DFT results

Q: What does PBE0-D3(BJ) give for gaseous TiF4(CO)?
A: The shortest Ti-F distance (centre to ligand) is 1.739 Å, the longest Ti-F distance (centre to ligand) is 1.751 Å, the Ti-C distance (centre to ligand) is 2.732 Å, the intrinsic atomic orbital charge on the central Ti is 1.75 e and the Bader charge on the central Ti is 2.48 e.